Calculated properties

[DFT (PBE)] Pt6CoTa4Ge2 (No. 55): cell volume per atom = 15.9 Å3/atom
[PET-MAD-S 1.6+D3(BJ) (machine-learned potential)] GaIn3TeSe3 (No. 6) (remark: without LO-TO splitting): maximum zone-center phonon frequency (no LO-TO splitting) = 255 1/cm
[DFT-LDA] ZnHgSSe (No. 160): cell volume per atom = 22.4 Å3/atom
[RPBE] WTi (No. 221), -2.4% [111] uniaxial strain: DOS near EF (about ±0.2 eV) = 1.713 states/eV per atom, avg. Fermi velocity vF = 4.317 10⁵ m/s, ΔE vs. the undeformed cell = 4.520 meV atom⁻¹, σ_uniaxial (tensile > 0) = -3.199 GPa
[PET-OMAD-S (machine-learned potential)] K2GeAs2 (No. 72): lowest zone-center optical phonon frequency (negative if imaginary) = 61.28 1/cm
[HSE06@PBE] Zn2Mg2S3Se (No. 6): theoretical band gap Eg = 2.95 eV
[PET-OMat-S (machine-learned potential)] rhombohedral iron(III) fluoride (No. 167), (0001) in-plane biaxial strain of +3% (remark: doubtful: the cell's symmetry or starting geometry may have kept it from a lower structure): highest phonon frequency at q = 0 for the cell used in the calculation = 649.1 1/cm, ΔE vs. the undeformed cell = 10.93 meV atom⁻¹, average in-plane stress (tensile positive) = -1.388 GPa
[DFT (PBE)] L10 FeNi (No. 123), [001] axis strained by +1.5%, remaining dimensions unchanged: avg. NN distance rNN = 2.515 Å, min. Ni–1NN distance = 2.515 Å, longest Ni bond length in the first coordination shell = 2.541 Å
[Stillinger-Weber (force field)] ordered HgS0.6Se0.4 (No. 160): Voigt–Reuss–Hill shear modulus = 21.82 GPa, E_Hill = 58.50 GPa, stiffness matrix element C11 = 92.29 GPa, stiffness matrix element C12 = 48.20 GPa, stiffness matrix element C13 = 43.41 GPa, stiffness matrix element C33 = 96.13 GPa
[DFT (r2SCAN)] Sn2Zn4SiGeN8 (No. 1), under biaxial strain of -3% in the (001) plane, other dimensions fixed: theoretical band gap Eg = 1.80 eV
[DFT (r2SCAN)] ZrHf2S2Se4, two-dimensional (2D) nanosheet, +2.25% in-plane uniaxial strain perpendicular to the shortest lattice vector, other dimensions fixed (remark: doubtful): EA = 4.95 eV
[DFT (r2SCAN)] CuLiS (No. 194), (0001) in-plane biaxial strain of +2%: hole effective mass (harmonic mean over directions) = 0.360 mₑ, ΔE vs. the undeformed cell = 8.340 meV atom⁻¹, average in-plane stress (tensile positive) = 4.339 GPa
[DFT (r2SCAN)] Mo3TiN4 (No. 187), (11-20) in-plane biaxial strain of +1%: DOS near EF (about ±0.2 eV) = 0.419 states/eV per atom, ΔE vs. the undeformed cell = 4.461 meV atom⁻¹, average in-plane stress (tensile positive) = 7.316 GPa
[DFT-LDA] TiReS3Se (P3m1), -3% biaxial strain in the (0001) plane: largest local magnetic moment (spin contribution) = 0.001 Bohr magnetons
[DFT (PBE)] LuAP (No. 160): enthalpy of formation = -3.20 eV per atom
[DFT (PBE)] ordered Ge0.75Si0.25O2 (No. 65), (001) in-plane biaxial strain of +1.5%: effective mass of electrons = 0.25 mₑ